First-principles data

With HSE06 on r2SCAN geometries, we obtain for an In atom (neighbours O at 2.15, 2.15, 2.16, 2.20, 2.21 and 2.63 Å; nearest metal Ga at 3.13 Å; 4.08 Å from the defect) at an O vacancy holding one H (charge 0; as H on metal; the missing O was bonded to 2 In and 1 Ga; nearest metals Ga at 1.6 Å, In at 2.2 Å, In at 2.7 Å, Ga at 3.1 Å and Ga at 3.4 Å) in amorphous InGaO_x (In/Ga = 1/2) (remark: not checked against measurements; a learned potential made the glass; this method's Ga and In couplings were 30 to 70% too small in two measured radicals; the isotropic part lacks core polarization; this form is never the stable one in HSE06) an isotropic part of the ¹¹⁵In hyperfine tensor of 122 MHz, an A_min(¹¹⁵In) (hyperfine principal value of smallest magnitude) of 118 MHz, a second-strongest principal hyperfine coupling to the indium-115 nucleus of 119 MHz and a ¹¹⁵In hyperfine interaction along the principal axis of strongest coupling of 128 MHz. With HSE06 on r2SCAN geometries, we obtain for an In atom (neighbours O at 2.10, 2.13, 2.15, 2.17 and 2.20 Å; nearest metal In at 3.09 Å; 4.79 Å from the defect) at an O vacancy (charge +1; the missing O was bonded to 1 In and 3 Zn; nearest metals In at 1.6 Å, Zn at 2.0 Å, Zn at 2.2 Å, Zn at 2.6 Å and Zn at 3.0 Å) in amorphous oxide with a metal composition of In:Ga:Zn = 5:1:6 (remark: not checked against measurements; a learned potential made the glass; this method's Ga and In couplings were 30 to 70% too small in two measured radicals; the isotropic part lacks core polarization; this form is never the stable one in HSE06) an isotropic part of the ¹¹⁵In hyperfine tensor of 45.4 MHz, an A_min(¹¹⁵In) (hyperfine principal value of smallest magnitude) of 42.8 MHz, a second-strongest principal hyperfine coupling to the indium-115 nucleus of 43.4 MHz and a ¹¹⁵In hyperfine interaction along the principal axis of strongest coupling of 50.1 MHz. Calculations on an In atom (neighbours O at 2.10, 2.13, 2.16, 2.26, 2.27 and 2.29 Å; nearest metal In at 3.13 Å; 4.31 Å from the defect) at an O vacancy (charge +1; the missing O was bonded to 1 In and 2 Ga; nearest metals Ga at 1.7 Å, In at 2.1 Å, Ga at 2.1 Å, Ga at 3.2 Å and In at 3.2 Å) in amorphous InGaO_x (In/Ga = 3/1) with HSE06 on r2SCAN geometries (remark: not checked against measurements; a learned potential made the glass; this method's Ga and In couplings were 30 to 70% too small in two measured radicals; the isotropic part lacks core polarization; this form is never the stable one in HSE06) yield an isotropic part of the ¹¹⁵In hyperfine tensor of 87.0 MHz, an A_min(¹¹⁵In) (hyperfine principal value of smallest magnitude) of 83.0 MHz, a second-strongest principal hyperfine coupling to the indium-115 nucleus of 84.0 MHz and a ¹¹⁵In hyperfine interaction along the principal axis of strongest coupling of 95.0 MHz. Calculations on an In atom (neighbours O at 2.02, 2.07, 2.11, 2.13 and 2.39 Å; nearest metal Ga at 3.01 Å; 4.32 Å from the defect) at an O vacancy (charge +1; the missing O was bonded to 1 In, 1 Ga and 1 Zn; nearest metals Ga at 1.7 Å, In at 2.2 Å, Zn at 3.0 Å, Zn at 3.4 Å and Zn at 3.8 Å) in low-density a-InGaZnO₄ model with ρ = 5.24 g·cm⁻³ with r2SCAN (remark: not checked against measurements; a learned potential made the glass; this method's Ga and In couplings were 30 to 70% too small in two measured radicals; the isotropic part lacks core polarization; this form is never the stable one in HSE06) yield an isotropic part of the ¹¹⁵In hyperfine tensor of 23.1 MHz, an A_min(¹¹⁵In) (hyperfine principal value of smallest magnitude) of 21.8 MHz, a second-strongest principal hyperfine coupling to the indium-115 nucleus of 22.2 MHz and a ¹¹⁵In hyperfine interaction along the principal axis of strongest coupling of 25.2 MHz. With HSE06 on r2SCAN geometries, we obtain for an In atom (neighbours O at 2.00, 2.09, 2.10 and 2.11 Å; nearest metal Zn at 3.15 Å; 2.5 Å from the defect) at an O vacancy (charge +1; the missing O was bonded to 1 In, 1 Ga and 2 Zn; nearest metals Ga at 1.8 Å, Zn at 2.2 Å, In at 2.5 Å, Zn at 2.6 Å and Zn at 3.2 Å) in amorphous oxide with a metal composition of In:Ga:Zn = 1:1:4 (remark: not checked against measurements; a learned potential made the glass; this method's Ga and In couplings were 30 to 70% too small in two measured radicals; the isotropic part lacks core polarization; this form is never the stable one in HSE06) an isotropic part of the ¹¹⁵In hyperfine tensor of 52.2 MHz, an A_min(¹¹⁵In) (hyperfine principal value of smallest magnitude) of 47.6 MHz, a second-strongest principal hyperfine coupling to the indium-115 nucleus of 48.9 MHz and a ¹¹⁵In hyperfine interaction along the principal axis of strongest coupling of 60.1 MHz. Calculations on an In atom (neighbours O at 2.14, 2.14, 2.19, 2.19, 2.25 and 2.29 Å; nearest metal Ga at 3.20 Å; 4.66 Å from the defect) at an O vacancy (charge +1; the missing O was bonded to 1 In and 2 Ga; nearest metals Ga at 1.8 Å, Ga at 2.1 Å, In at 2.6 Å, Ga at 3.3 Å and Zn at 3.6 Å) in amorphous oxide with a metal composition of In:Ga:Zn = 3:2:1 with LAK on r2SCAN geometries (remark: not checked against measurements; a learned potential made the glass; it may ionize in a larger cell; the isotropic part lacks core polarization; this form is never the stable one in HSE06) yield an isotropic part of the ¹¹⁵In hyperfine tensor of 102 MHz, an A_min(¹¹⁵In) (hyperfine principal value of smallest magnitude) of 100 MHz, a second-strongest principal hyperfine coupling to the indium-115 nucleus of 101 MHz and a ¹¹⁵In hyperfine interaction along the principal axis of strongest coupling of 106 MHz. Calculations on an In atom (neighbours O at 2.04, 2.12, 2.20 and 2.27 Å; nearest metal Zn at 2.99 Å; 2.3 Å from the defect) with the most spin in its sphere at an O vacancy (charge +1; the missing O was bonded to 1 In and 2 Zn; nearest metals Zn at 2.0 Å, Zn at 2.3 Å, In at 2.3 Å, Ga at 3.3 Å and Ga at 3.5 Å) in amorphous oxide with a metal composition of In:Ga:Zn = 1:1:2 with HSE06 on r2SCAN geometries (remark: not checked against measurements; a learned potential made the glass; it may ionize in a larger cell; this method's Ga and In couplings were 30 to 70% too small in two measured radicals; the isotropic part lacks core polarization; this form is never the stable one in HSE06) yield an isotropic part of the ¹¹⁵In hyperfine tensor of 2598 MHz, an A_min(¹¹⁵In) (hyperfine principal value of smallest magnitude) of 2553 MHz, a second-strongest principal hyperfine coupling to the indium-115 nucleus of 2555 MHz and a ¹¹⁵In hyperfine interaction along the principal axis of strongest coupling of 2685 MHz. With HSE06 on r2SCAN geometries, we obtain for an In atom (neighbours O at 2.05, 2.13, 2.16, 2.26 and 2.37 Å; nearest metal Ga at 2.79 Å; 2.13 Å from the defect) at an O vacancy (charge +1; the missing O was bonded to 1 In, 1 Ga and 1 Zn; nearest metals Ga at 1.9 Å, In at 2.1 Å, Zn at 2.1 Å, Zn at 3.4 Å and Ga at 3.5 Å) in amorphous In-Ga-Zn oxide (In:Ga:Zn = 1:2:1) (remark: not checked against measurements; a learned potential made the glass; this method's Ga and In couplings were 30 to 70% too small in two measured radicals; the isotropic part lacks core polarization; this form is never the stable one in HSE06) an isotropic part of the ¹¹⁵In hyperfine tensor of 1319 MHz, an A_min(¹¹⁵In) (hyperfine principal value of smallest magnitude) of 1268 MHz, a second-strongest principal hyperfine coupling to the indium-115 nucleus of 1271 MHz and a ¹¹⁵In hyperfine interaction along the principal axis of strongest coupling of 1417 MHz. With r2SCAN, we obtain for an In atom (neighbours O at 2.07, 2.10, 2.15, 2.16 and 2.17 Å; nearest metal Zn at 2.97 Å; 5.2 Å from the defect) at an O vacancy (charge +1; the missing O was bonded to 2 In and 2 Zn; nearest metals Zn at 2.0 Å, Zn at 2.0 Å, In at 2.5 Å, In at 2.7 Å and Zn at 2.8 Å) in amorphous In-Ga-Zn oxide (In:Ga:Zn = 5:1:3) (remark: not checked against measurements; a learned potential made the glass; it may ionize in a larger cell; this method's Ga and In couplings were 30 to 70% too small in two measured radicals; the isotropic part lacks core polarization; this form is never the stable one in HSE06) an isotropic part of the ¹¹⁵In hyperfine tensor of 102 MHz, an A_min(¹¹⁵In) (hyperfine principal value of smallest magnitude) of 100 MHz, a second-strongest principal hyperfine coupling to the indium-115 nucleus of 100 MHz and a ¹¹⁵In hyperfine interaction along the principal axis of strongest coupling of 107 MHz. Calculations on an In atom (neighbours O at 2.08, 2.09, 2.10, 2.18 and 2.31 Å; nearest metal Ga at 3.04 Å; 2.56 Å from the defect) at an O vacancy (charge +1; the missing O was bonded to 1 In, 1 Ga and 1 Zn; nearest metals Zn at 1.7 Å, Ga at 1.9 Å, In at 2.6 Å, Ga at 3.0 Å and Ga at 3.0 Å) in amorphous oxide with a metal composition of In:Ga:Zn = 1:3:2 with r2SCAN (remark: not checked against measurements; a learned potential made the glass; this method's Ga and In couplings were 30 to 70% too small in two measured radicals; the isotropic part lacks core polarization; this form is never the stable one in HSE06) yield an isotropic part of the ¹¹⁵In hyperfine tensor of 64.9 MHz, an A_min(¹¹⁵In) (hyperfine principal value of smallest magnitude) of 63.6 MHz, a second-strongest principal hyperfine coupling to the indium-115 nucleus of 64.0 MHz and a ¹¹⁵In hyperfine interaction along the principal axis of strongest coupling of 67.2 MHz. Calculations on an In atom (neighbours O at 2.11, 2.16, 2.17, 2.34, 2.35 and 2.43 Å; nearest metal Zn at 2.99 Å; 4.33 Å from the defect) at an O vacancy (charge +1; the missing O was bonded to 3 In; nearest metals In at 1.9 Å, In at 2.2 Å, In at 2.9 Å, Zn at 3.1 Å and Zn at 3.2 Å) in amorphous In-Zn oxide (In:Zn = 1:5) with LAK on r2SCAN geometries (remark: not checked against measurements; a learned potential made the glass; it may ionize in a larger cell; the isotropic part lacks core polarization; this form is never the stable one in HSE06) yield an isotropic part of the ¹¹⁵In hyperfine tensor of 78.0 MHz, an A_min(¹¹⁵In) (hyperfine principal value of smallest magnitude) of 76.0 MHz, a second-strongest principal hyperfine coupling to the indium-115 nucleus of 76.0 MHz and a ¹¹⁵In hyperfine interaction along the principal axis of strongest coupling of 81.0 MHz. Calculations on an In atom (neighbours O at 2.09, 2.13, 2.15, 2.20 and 2.28 Å; nearest metal Zn at 3.10 Å; 7.05 Å from the defect) at an O vacancy holding one H (charge 0; as H on metal; the missing O was bonded to 1 In and 3 Ga; nearest metals Ga at 1.8 Å, Ga at 2.0 Å, Ga at 2.4 Å, In at 2.5 Å and Ga at 3.3 Å) in amorphous oxide with a metal composition of In:Ga:Zn = 1:4:1 with HSE06 on r2SCAN geometries (remark: not checked against measurements; a learned potential made the glass; this method's Ga and In couplings were 30 to 70% too small in two measured radicals; the isotropic part lacks core polarization; this form is never the stable one in HSE06) yield an isotropic part of the ¹¹⁵In hyperfine tensor of 133 MHz, an A_min(¹¹⁵In) (hyperfine principal value of smallest magnitude) of 129 MHz, a second-strongest principal hyperfine coupling to the indium-115 nucleus of 129 MHz and a ¹¹⁵In hyperfine interaction along the principal axis of strongest coupling of 140 MHz. With r2SCAN, we obtain for an In atom (neighbours O at 2.10, 2.12, 2.15, 2.30 and 2.44 Å; nearest metal Ga at 3.16 Å; 4.57 Å from the defect) at an O vacancy (charge +1; the missing O was bonded to 1 In, 1 Ga and 1 Zn; nearest metals Ga at 1.7 Å, In at 1.9 Å, Zn at 2.0 Å, Ga at 3.2 Å and Zn at 3.5 Å) in amorphous oxide with a metal composition of In:Ga:Zn = 2:1:1 (remark: not checked against measurements; a learned potential made the glass; this method's Ga and In couplings were 30 to 70% too small in two measured radicals; the isotropic part lacks core polarization; this form is never the stable one in HSE06) an isotropic part of the ¹¹⁵In hyperfine tensor of 155 MHz, an A_min(¹¹⁵In) (hyperfine principal value of smallest magnitude) of 148 MHz, a second-strongest principal hyperfine coupling to the indium-115 nucleus of 149 MHz and a ¹¹⁵In hyperfine interaction along the principal axis of strongest coupling of 167 MHz. With HSE06 on r2SCAN geometries, we obtain for an In atom (neighbours O at 2.10, 2.11, 2.18, 2.21 and 2.32 Å; nearest metal In at 3.09 Å; 2.02 Å from the defect) at an O vacancy (charge +1; the missing O was bonded to 2 In and 1 Ga; nearest metals Ga at 1.7 Å, In at 2.0 Å, In at 2.1 Å, In at 3.1 Å and Ga at 3.2 Å) in amorphous In-Ga-Zn oxide (In:Ga:Zn = 4:2:3) (remark: not checked against measurements; a learned potential made the glass; this method's Ga and In couplings were 30 to 70% too small in two measured radicals; the isotropic part lacks core polarization; this form is never the stable one in HSE06) an isotropic part of the ¹¹⁵In hyperfine tensor of 660 MHz, an A_min(¹¹⁵In) (hyperfine principal value of smallest magnitude) of 624 MHz, a second-strongest principal hyperfine coupling to the indium-115 nucleus of 627 MHz and a ¹¹⁵In hyperfine interaction along the principal axis of strongest coupling of 730 MHz. With HSE06 on r2SCAN geometries, we obtain for an In atom (neighbours O at 2.10, 2.14, 2.20, 2.21 and 2.32 Å; nearest metal In at 3.25 Å; 4.85 Å from the defect) at an O vacancy (charge +1; the missing O was bonded to 4 In; nearest metals In at 1.9 Å, In at 2.2 Å, In at 2.2 Å, In at 2.7 Å and In at 4.0 Å) in am-In₂O₃ (remark: not checked against measurements; a learned potential made the glass; it may ionize in a larger cell; this method's Ga and In couplings were 30 to 70% too small in two measured radicals; the isotropic part lacks core polarization; this form is never the stable one in HSE06) an isotropic part of the ¹¹⁵In hyperfine tensor of 91.0 MHz, an A_min(¹¹⁵In) (hyperfine principal value of smallest magnitude) of 88.0 MHz, a second-strongest principal hyperfine coupling to the indium-115 nucleus of 89.0 MHz and a ¹¹⁵In hyperfine interaction along the principal axis of strongest coupling of 96.0 MHz. Calculations on an In atom (neighbours O at 2.06, 2.08, 2.14, 2.25 and 2.38 Å; nearest metal In at 3.19 Å; 2.09 Å from the defect) at an O vacancy (charge +1; the missing O was bonded to 4 In; nearest metals In at 2.1 Å, In at 2.1 Å, In at 2.4 Å, In at 2.4 Å and Ga at 3.8 Å) in amorphous In-Ga oxide (In:Ga = 2:1) with LAK on r2SCAN geometries (remark: not checked against measurements; a learned potential made the glass; it may ionize in a larger cell; the isotropic part lacks core polarization) yield an isotropic part of the ¹¹⁵In hyperfine tensor of 963 MHz, an A_min(¹¹⁵In) (hyperfine principal value of smallest magnitude) of 912 MHz, a second-strongest principal hyperfine coupling to the indium-115 nucleus of 916 MHz and a ¹¹⁵In hyperfine interaction along the principal axis of strongest coupling of 1059 MHz. Calculations on an In atom (neighbours O at 2.08, 2.13, 2.16, 2.22 and 2.22 Å; nearest metal Zn at 3.22 Å; 2.46 Å from the defect) at an O vacancy (charge +1; the missing O was bonded to 2 In and 1 Ga; nearest metals Ga at 1.8 Å, In at 2.5 Å, In at 2.5 Å, Zn at 2.9 Å and Ga at 3.0 Å) in amorphous oxide with a metal composition of In:Ga:Zn = 2:3:1 with HSE06 on r2SCAN geometries (remark: not checked against measurements; a learned potential made the glass; it may ionize in a larger cell; this method's Ga and In couplings were 30 to 70% too small in two measured radicals; the isotropic part lacks core polarization; this form is never the stable one in HSE06) yield an isotropic part of the ¹¹⁵In hyperfine tensor of 436 MHz, an A_min(¹¹⁵In) (hyperfine principal value of smallest magnitude) of 425 MHz, a second-strongest principal hyperfine coupling to the indium-115 nucleus of 426 MHz and a ¹¹⁵In hyperfine interaction along the principal axis of strongest coupling of 458 MHz. Calculations on an In atom (neighbours O at 2.07, 2.10, 2.14, 2.16 and 2.24 Å; nearest metal In at 3.28 Å; 3.49 Å from the defect) at an O vacancy (charge +1; the missing O was bonded to 2 In, 1 Ga and 1 Zn; nearest metals Zn at 1.9 Å, In at 2.2 Å, Ga at 2.4 Å, In at 2.6 Å and Zn at 3.1 Å) in amorphous oxide with a metal composition of In:Ga:Zn = 2:1:2 with r2SCAN (remark: not checked against measurements; a learned potential made the glass; it may ionize in a larger cell; this method's Ga and In couplings were 30 to 70% too small in two measured radicals; the isotropic part lacks core polarization; this form is never the stable one in HSE06) yield an isotropic part of the ¹¹⁵In hyperfine tensor of 123 MHz, an A_min(¹¹⁵In) (hyperfine principal value of smallest magnitude) of 122 MHz, a second-strongest principal hyperfine coupling to the indium-115 nucleus of 123 MHz and a ¹¹⁵In hyperfine interaction along the principal axis of strongest coupling of 124 MHz. Calculations on an In atom (neighbours O at 2.12, 2.17, 2.18, 2.22 and 2.58 Å; nearest metal Ga at 3.30 Å; 1.95 Å from the defect) with the most spin in its sphere at an O vacancy (charge +1; the missing O was bonded to 2 In and 1 Ga; nearest metals In at 1.9 Å, In at 2.0 Å, Ga at 2.3 Å, Ga at 3.6 Å and Ga at 3.6 Å) in amorphous In-Ga oxide (In:Ga = 1:1) with HSE06 on r2SCAN geometries (remark: not checked against measurements; a learned potential made the glass; this method's Ga and In couplings were 30 to 70% too small in two measured radicals; the isotropic part lacks core polarization; this form is never the stable one in HSE06) yield an isotropic part of the ¹¹⁵In hyperfine tensor of 3736 MHz, an A_min(¹¹⁵In) (hyperfine principal value of smallest magnitude) of 3665 MHz, a second-strongest principal hyperfine coupling to the indium-115 nucleus of 3668 MHz and a ¹¹⁵In hyperfine interaction along the principal axis of strongest coupling of 3874 MHz. With LAK on r2SCAN geometries, we obtain for an In atom (neighbours O at 2.04, 2.06, 2.10, 2.18 and 2.30 Å; nearest metal Ga at 3.25 Å; 5.19 Å from the defect) at an O vacancy (charge +1; the missing O was bonded to 1 In and 2 Ga; nearest metals Ga at 1.5 Å, Ga at 2.0 Å, In at 2.5 Å, Ga at 3.3 Å and Ga at 3.6 Å) in amorphous InGaO_x (In/Ga = 1/5) (remark: not checked against measurements; a learned potential made the glass; the isotropic part lacks core polarization; this form is never the stable one in HSE06) an isotropic part of the ¹¹⁵In hyperfine tensor of 133 MHz, an A_min(¹¹⁵In) (hyperfine principal value of smallest magnitude) of 130 MHz, a second-strongest principal hyperfine coupling to the indium-115 nucleus of 130 MHz and a ¹¹⁵In hyperfine interaction along the principal axis of strongest coupling of 139 MHz. With HSE06 on r2SCAN geometries, we obtain for the metal with the most spin at an O vacancy holding one H (charge 0; with one electron trapped on metals) in amorphous InZnO_x (In/Zn = 2/1) (remark: not checked against measurements; a learned potential made the glass; this method's Ga and In couplings were 30 to 70% too small in two measured radicals; the isotropic part lacks core polarization; such forms are almost never the stable ones; most sites may ionize in a larger cell; some sites aren't minima in HSE06) an isotropic ¹¹⁵In hyperfine coupling (mean over 4 sites where that is In) of 3255 MHz, a ¹¹⁵In isotropic hyperfine constant A_iso (lowest of the 4 sites at which that atom is In) of 2239 MHz, a ¹¹⁵In isotropic hyperfine parameter a_iso (upper end of the range over 4 sites where that metal is In) of 4685 MHz and a scatter (1σ) of the isotropic ¹¹⁵In hyperfine coupling (over 4 sites where that is In) of 1089 MHz. Calculations on an In atom (neighbours O at 2.07, 2.10, 2.21, 2.21 and 2.27 Å; nearest metal Zn at 3.37 Å; 4.42 Å from the defect) at an O vacancy (charge +1; the missing O was bonded to 2 In and 2 Zn; nearest metals In at 1.8 Å, In at 2.3 Å, Zn at 2.5 Å, Zn at 2.9 Å and Zn at 2.9 Å) in amorphous InZnO_x (In/Zn = 1/3) with LAK on r2SCAN geometries (remark: not checked against measurements; a learned potential made the glass; it may ionize in a larger cell; the isotropic part lacks core polarization; this form is never the stable one in HSE06) yield an isotropic part of the ¹¹⁵In hyperfine tensor of 55.7 MHz, an A_min(¹¹⁵In) (hyperfine principal value of smallest magnitude) of 55.2 MHz, a second-strongest principal hyperfine coupling to the indium-115 nucleus of 55.6 MHz and a ¹¹⁵In hyperfine interaction along the principal axis of strongest coupling of 56.3 MHz. With HSE06 on r2SCAN geometries, we obtain for an In atom (neighbours O at 2.12, 2.12, 2.25, 2.27, 2.30 and 2.31 Å; nearest metal Zn at 3.10 Å; 5.13 Å from the defect) at an O vacancy (charge +1; the missing O was bonded to 1 In, 1 Ga and 1 Zn; nearest metals Ga at 2.0 Å, Zn at 2.2 Å, In at 2.3 Å, In at 2.9 Å and Zn at 3.2 Å) in amorphous In-Ga-Zn oxide (In:Ga:Zn = 2:1:3) (remark: not checked against measurements; a learned potential made the glass; this method's Ga and In couplings were 30 to 70% too small in two measured radicals; the isotropic part lacks core polarization; this form is never the stable one in HSE06) an isotropic part of the ¹¹⁵In hyperfine tensor of 118 MHz, an A_min(¹¹⁵In) (hyperfine principal value of smallest magnitude) of 116 MHz, a second-strongest principal hyperfine coupling to the indium-115 nucleus of 116 MHz and a ¹¹⁵In hyperfine interaction along the principal axis of strongest coupling of 123 MHz. With r2SCAN, we obtain for an In atom (neighbours O at 2.15, 2.16, 2.18, 2.20, 2.22 and 2.27 Å; nearest metal In at 3.04 Å; 5.94 Å from the defect) at an O vacancy holding one H (charge 0; as H on metal; the missing O was bonded to 3 In and 1 Zn; nearest metals Zn at 2.1 Å, In at 2.1 Å, In at 2.2 Å, In at 2.4 Å and In at 3.4 Å) in amorphous InZnO_x (In/Zn = 5/1) (remark: not checked against measurements; a learned potential made the glass; it may ionize in a larger cell; this method's Ga and In couplings were 30 to 70% too small in two measured radicals; the isotropic part lacks core polarization; this form is never the stable one in HSE06) an isotropic part of the ¹¹⁵In hyperfine tensor of 47.7 MHz, an A_min(¹¹⁵In) (hyperfine principal value of smallest magnitude) of 47.0 MHz, a second-strongest principal hyperfine coupling to the indium-115 nucleus of 47.4 MHz and a ¹¹⁵In hyperfine interaction along the principal axis of strongest coupling of 48.8 MHz. Calculations on an In atom (neighbours O at 2.05, 2.10, 2.12, 2.14 and 2.18 Å; nearest metal Zn at 2.99 Å; 2.8 Å from the defect) at interstitial H (charge 0; as H on metal; nearest metals Zn at 2.0 Å, In at 2.2 Å, Zn at 2.6 Å, In at 2.8 Å and In at 3.1 Å) in amorphous oxide with a metal composition of In:Ga:Zn = 4:1:1 with LAK on r2SCAN geometries (remark: a learned potential made the glass; the structure isn't a minimum in HSE06; the isotropic part lacks core polarization; this form is never the stable one in HSE06) yield an isotropic part of the ¹¹⁵In hyperfine tensor of -58.8 MHz, an A_min(¹¹⁵In) (hyperfine principal value of smallest magnitude) of -56.5 MHz, a second-strongest principal hyperfine coupling to the indium-115 nucleus of -59.3 MHz and a ¹¹⁵In hyperfine interaction along the principal axis of strongest coupling of -60.6 MHz.